Calculated properties

LAK on r2SCAN geometries predicts that an O atom (bonded to 2 In and 2 Zn; 2.95 Å from the defect) at interstitial H (charge +1; as a hydroxyl; nearest metals Ga at 2.4 Å, Zn at 2.5 Å, Zn at 2.7 Å, Zn at 2.8 Å and Ga at 3.0 Å) in amorphous InGaZnO4 (a-InGaZnO4) (remark: such values missed their lab check; a learned potential made the glass) has a ¹⁷O QCC (C_Q) of 3.04 MHz.